We ran DFT (r2SCAN) on the (21-31) surface of LaPd5 (P6/mmm) and found that its E_vac − E_F is 4.27 eV.
We ran DFT (LDA) on Ni3B (021) (Pnma) (NSP calculation) and found that its E_vac − E_F is 5.33 eV.
When Co4Fe3 (001) (I4/mmm) is calculated with DFT (r2SCAN), the E_vac − E_F is 4.03 eV.
When Hg27NS26 (110) (F-43m) is calculated with DFT (r2SCAN), the E_vac − E_F is 5.90 eV.
When cubic Laves phase Ir2La (311) is calculated with DFT (r2SCAN), the E_vac − E_F is 3.30 eV.
We ran r2SCAN+rVV10 on the (001) surface of Y3Fe2Ru4 (P-1) and found that its E_vac − E_F is 2.92 eV.
We ran DFT (r2SCAN) on the (10-10) surface of Hf3N (R-3c) and found that its E_vac − E_F is 3.20 eV.
When CoFeMn2 (110) (F-43m) is calculated with DFT (r2SCAN), the E_vac − E_F is 4.59 eV.
We ran DFT (r2SCAN) on PdLa2Ge (20-1) (P21/m) and found that its E_vac − E_F is 2.57 eV.
We ran DFT (r2SCAN) on the (10-11) surface of Ho4Tl5 (P63/mcm) and found that its E_vac − E_F is 3.58 eV.
When C14 Be2Fe (21-30) (P63/mmc) is calculated with DFT (r2SCAN), the E_vac − E_F is 4.55 eV.
We ran r2SCAN+rVV10 on PtNb2Te6 (001) (C2/m) and found that its E_vac − E_F is 5.15 eV.
We ran DFT (r2SCAN) on ZnIrZr2 (100) (P21/m) and found that its E_vac − E_F is 4.24 eV.
We ran DFT (r2SCAN) on LiB (10-10) (P63/mmc) and found that its E_vac − E_F is 1.98 eV.
When D0a Ni3Ta (012) (NSP calculation) is calculated with DFT (r2SCAN), the E_vac − E_F is 4.75 eV.
We ran DFT (r2SCAN) on the (211) surface of Ti6InBi (Pm-3) and found that its E_vac − E_F is 3.68 eV.
When AlHfFe2 (221) (Fm-3m) is calculated with DFT (r2SCAN), the E_vac − E_F is 3.73 eV.
When OsTh3Te2 (021) (C2/m) is calculated with r2SCAN+rVV10, the E_vac − E_F is 3.48 eV.
When Ru3CoLu2 (01-15) (R-3m) is calculated with DFT (r2SCAN), the E_vac − E_F is 3.84 eV.
We ran DFT (r2SCAN) on TiZr2N (10-16) (P63/mmc) and found that its E_vac − E_F is 3.22 eV.
We ran r2SCAN+rVV10 on Sc6O5 (10-1) (C2/m) and found that its E_vac − E_F is 2.66 eV.
We ran DFT (r2SCAN) on Pd5ZrSi (112) (P4/mmm) and found that its E_vac − E_F is 4.86 eV.
When Zn2Au6Cu (110) (P42/mnm) is calculated with DFT (r2SCAN), the E_vac − E_F is 4.78 eV.
When InY2 (103) (Pnma) is calculated with DFT (r2SCAN), the E_vac − E_F is 3.29 eV.
We ran DFT (r2SCAN) on Pd2ErGe (211) (Pnma) and found that its E_vac − E_F is 4.15 eV.
We ran DFT (r2SCAN) on PbPd5Si (112) (P4/mmm) and found that its E_vac − E_F is 4.65 eV.
We ran r2SCAN+rVV10 on Bi8Zn3La4 (102) (I-42m) and found that its E_vac − E_F is 4.02 eV.
When Pd3Te8 (10-10) (R-3) is calculated with r2SCAN+rVV10, the E_vac − E_F is 4.80 eV.
We ran DFT (r2SCAN) on Ni2W (015) (Immm) (NSP calculation) and found that its E_vac − E_F is 5.06 eV.
When Mo2Ta (105) (I4/mmm) is calculated with DFT (r2SCAN), the E_vac − E_F is 4.21 eV.
When Al2AuTh (001) (Cmcm) is calculated with DFT (r2SCAN), the E_vac − E_F is 4.14 eV.
When WZrSi (112) (Pnma) is calculated with DFT (r2SCAN), the E_vac − E_F is 4.21 eV.